Calculations on the reaction Hf(CH3)2* → Hf(CH3)* + CH3* on Si-terminated HfSi(210) (axes b < c < a) with rev-vdW-DF2 (remark: this method missed its lab check) yield an activation barrier from the adsorbed reactant of 1.38 eV.

With r2SCAN+rVV10//rev-vdW-DF2, we obtain for the reaction MoH2Cp2* → MoH2(cyclo[CCHCHCHCH])(Cp)* + H* on Mo(110) (remark: the same calculation in rev-vdW-DF2 missed its lab check; an adsorbate's ring lies on the surface, and has nearly left its metal; it probably has a faster way to split) an activation barrier from the adsorbed reactant of 0.98 eV.

Calculations on the reaction Co(acac)2* → Co(acac)* + acac* on Si-terminated CoSi2(111) precovered with 5.4 Cl per nm² (1.49 nm² cell, acac: acetylacetonate) with RPBE//rev-vdW-DF2 (remark: a lower path may have been missed; DFT didn't follow the whole path) yield an activation barrier from the adsorbed reactant of 0.17 eV and an energy of the transition state relative to the gas-phase reactant of 0.23 eV.

With rev-vdW-DF2, we obtain for the reaction Rh(EtCp)(chd)* → Rh(chd)* + (EtCp)* on Rh(211) precovered with 7.3 CO per nm² (1.78 nm² cell, chd: 1,3-cyclohexadiene) (remark: this method missed its lab check on clean surfaces' barriers; the barrier may be far too high, as the path may not begin at the reactant's lowest pose; a lower path may have been missed) an activation barrier from the adsorbed reactant of 1.66 eV and an energy of the transition state relative to the gas-phase reactant of -1.05 eV.

With r2SCAN+rVV10//rev-vdW-DF2, we obtain for the CH3CHCH2* → CH2CHCH2* + H* step on the (101) face of Al/Cu-terminated θ-CuAl2 (remark: the same calculation in rev-vdW-DF2 missed its lab check) an activation barrier from the adsorbed reactant of 0.60 eV and an energy of the transition state relative to the gas-phase reactant of 0.12 eV.

With optB88-vdW//rev-vdW-DF2, we obtain for the reaction Al(N(CH3)2)(iPr-amd)* → Al(iPr-amd)* + N(CH3)2* on Al-terminated Ni2Al3(10-11) (iPr-amd: N,N'-diisopropylacetamidinate) (remark: the same calculation in rev-vdW-DF2 missed its lab check) an activation barrier from the adsorbed reactant of 0.74 eV.

With RPBE//rev-vdW-DF2, we obtain for CHC(ads) → C2(ads) + H(ads) on Ti5Si3(0001) with mixed Si/Ti termination (remark: the program warned about an electronic state) an activation barrier from the adsorbed reactant of 1.42 eV.

Calculations on the dissociation of adsorbed IrF6 into adsorbed IrF5 and adsorbed F on the Si-terminated (011) surface of IrSi (b < a < c setting) precovered with 19.1 Ir per nm² (slab area 1.57 × 10⁻¹⁴ cm² per cell) with r2SCAN+rVV10//rev-vdW-DF2 (remark: the same calculation in rev-vdW-DF2 missed its lab check on clean surfaces' barriers; the surface itself rearranges) yield an activation barrier from the adsorbed reactant of 0.30 eV and an energy of the transition state relative to the gas-phase reactant of -2.70 eV.

With optB88-vdW//rev-vdW-DF2, we obtain for the reaction Mo(HBr)(NH)Br* → Mo(NH)Br* + HBr* on Mo/N-terminated β-Mo2N(001) (remark: the same calculation in rev-vdW-DF2 missed its lab check; the program warned about an electronic state) an activation barrier from the adsorbed reactant of 0.60 eV.

Calculations on the AlClI* → AlI* + Cl* step on Al-terminated D0₂₃-ZrAl3(110) with r2SCAN+rVV10//rev-vdW-DF2 (remark: the same calculation in rev-vdW-DF2 missed its lab check) yield an activation barrier from the adsorbed reactant of 0.36 eV.

With rev-vdW-DF2, we obtain for the dissociation of adsorbed N2O into adsorbed NO and N on CO-precovered Ir(111) (7.8 CO per nm²) (slab area 1.03 × 10⁻¹⁴ cm² per cell) (remark: this method missed its lab check on clean surfaces' barriers; the layer rearranges into a higher form than its reference, and a lower one may exist; the barrier may be too high, as the path starts above the reactants' lowest state) an activation barrier from the adsorbed reactant of 0.59 eV.

With RPBE//rev-vdW-DF2, we obtain for the reaction SiCl3OCH(CH2N(CH3)2)(CH3)* → dmap* + SiCl3* on Ni/Si-terminated NiSi(010) (axes b < a < c) (dmap: 1-dimethylamino-2-propoxide) (remark: the surface itself rearranges; it probably has a faster way to split; may include a sideways shift of the top layer, which this method favours; only an estimate, as no saddle converged) an activation barrier from the adsorbed reactant of 1.40 eV.

Calculations on the reaction SiCl3OH* → SiCl3* + OH* on Mo/Si-terminated tetragonal MoSi2(110) with r2SCAN+rVV10//rev-vdW-DF2 (remark: the same calculation in rev-vdW-DF2 missed its lab check) yield an activation barrier from the adsorbed reactant of 0.94 eV and an energy of the transition state relative to the gas-phase reactant of -0.63 eV.

With optB88-vdW//rev-vdW-DF2, we obtain for the reaction Ru(chd)(CO)3* → Ru(CO)3* + chd* on Ru(10-15) precovered with 5.9 CO per nm² (1.69 nm² cell, chd: 1,3-cyclohexadiene) (remark: the same calculation in rev-vdW-DF2 missed its lab check on clean surfaces' barriers; the barrier may be far too high, as the path may not begin at the reactant's lowest pose; DFT didn't follow the whole path) an activation barrier from the adsorbed reactant of 1.38 eV.

With rev-vdW-DF2, we obtain for the splitting of adsorbed Al(N(CH3)2)3Cl into surface-bound Al(N(CH3)2)3 and one chlorine adatom on the aluminum-terminated (100) face of NiAl (remark: this method missed its lab check; DFT didn't follow the whole path) an activation barrier from the adsorbed reactant of 0.53 eV.

With rev-vdW-DF2, we obtain for the reaction WOCl4* → WCl4* + O* on Si-terminated tetragonal WSi2(112) precovered with 4.8 CH3 per nm² (slab area 1.24 × 10⁻¹⁴ cm² per cell) (remark: this method missed its lab check on clean surfaces' barriers; includes a transfer of charge that depends on the cell, and is probably overstated) an activation barrier from the adsorbed reactant of 1.43 eV.

With rev-vdW-DF2, we obtain for the dissociation of adsorbed RuCl2(CO)3 into adsorbed RuCl2(CO)2 and CO on the Ru/Si-terminated (110) surface of CsCl-structured RuSi bearing 14.4 Si atoms per nm² (slab area 0.97 × 10⁻¹⁴ cm² per cell) (remark: this method missed its lab check on clean surfaces' barriers; the surface itself rearranges; the barrier may be too high, as the path starts above the reactants' lowest state; only an estimate, as no saddle converged) an activation barrier from the adsorbed reactant of 0.88 eV.

Calculations on Si2Cl6* → SiCl2SiCl3* + Cl* on TaSi2(10-12), Si-terminated, 2.6 N(CH3)2 nm⁻² precoverage (slab area 1.53 × 10⁻¹⁴ cm² per cell) with rev-vdW-DF2 (remark: this method missed its lab check on clean surfaces' barriers) yield an activation barrier from the adsorbed reactant of 1.10 eV, an energy of the transition state relative to the gas-phase reactant of 0.41 eV and an energy of the transition state less that on the clean surface, both relative to the gas of 0.62 eV.

With r2SCAN+rVV10//rev-vdW-DF2, we obtain for dissociation of adsorbed SiCl2F2 into SiClF2* and Cl* on Si-terminated Mo5Si3(110) (remark: the same calculation in rev-vdW-DF2 missed its lab check) an activation barrier from the adsorbed reactant of 0.57 eV and an energy of the transition state relative to the gas-phase reactant of 0.20 eV.

With optB88-vdW//rev-vdW-DF2, we obtain for the reaction Hf(N(CH3)2)2(NH3)(Cp)* → Hf(N(CH3)2)2(NH2)(Cp)* + H* on Hf/N-terminated HfN(100) (remark: the same calculation in rev-vdW-DF2 missed its lab check; the barrier may be too low, as DFT didn't follow the whole path) an activation barrier from the adsorbed reactant of 0.86 eV.

Calculations on the reaction Cu(Me-amd)* → Cu(CH3NC(CH3)NCH2)* + H* on Al/Cu-terminated η2-CuAl(001) (axes b < c < a) (Me-amd: N,N'-dimethylacetamidinate) with optB88-vdW//rev-vdW-DF2 (remark: the same calculation in rev-vdW-DF2 missed its lab check; the barrier may be too low, as DFT didn't follow the whole path) yield an activation barrier from the adsorbed reactant of 1.48 eV and an energy of the transition state relative to the gas-phase reactant of -3.12 eV.

With rev-vdW-DF2, we obtain for the dissociation of adsorbed AlH2(N(CH3)3) into adsorbed AlH2 and adsorbed N(CH3)3 on Pt(111) (remark: this method missed its lab check; a pose with a barely broken bond is lower; the path may rise further; only an estimate, as no saddle converged; further bonds break past the saddle) an activation barrier from the adsorbed reactant of 0.28 eV.

With rev-vdW-DF2, we obtain for the reaction TiBr4* → TiBr3* + Br* on Al-terminated γ-TiAl(110) precovered with 6.6 C2H5 per nm² (slab area 1.37 × 10⁻¹⁴ cm² per cell) (remark: this method missed its lab check on clean surfaces' barriers; the surface itself rearranges; the program warned about an electronic state; the barrier may be too high, as the path starts above the reactants' lowest state; the layer rearranges into a higher form than its reference, and a lower one may exist; may include a further rebuilding of the surface) an activation barrier from the adsorbed reactant of 2.07 eV.

With RPBE//rev-vdW-DF2, we obtain for AlCl3(a) → AlCl2(a) + Cl(a) on Al-terminated Al3Ti(110) predosed to a coverage of 15.0 F atoms/nm² (slab area 1.4 × 10⁻¹⁴ cm² per cell) (remark: the surface itself rearranges; the layer rearranges into a lower form than its reference; an adsorbed state may be short-lived; the saddle has no imaginary mode on a rigid slab; counts from the reactant's rearranged layer; may include a further rebuilding of the surface) an activation barrier from the adsorbed reactant of 0.52 eV.

Calculations on Me-amd ligand loss from adsorbed Al(Me-amd) on Co(0001), with both fragments staying adsorbed (Me-amd: N,N'-dimethylacetamidinate) with RPBE//rev-vdW-DF2 yield an activation barrier from the adsorbed reactant of 1.96 eV.

Calculations on the reaction Ti(N(CH3)2)2Cl2* → Ti(CH3NCH2)(N(CH3)2)Cl2* + H* on Si-terminated C54-TiSi2(111) precovered with 5.1 I per nm² (1.36 nm² cell) with r2SCAN+rVV10//rev-vdW-DF2 (remark: the same calculation in rev-vdW-DF2 missed its lab check on clean surfaces' barriers) yield an activation barrier from the adsorbed reactant of 1.33 eV and an energy of the transition state relative to the gas-phase reactant of 0.65 eV.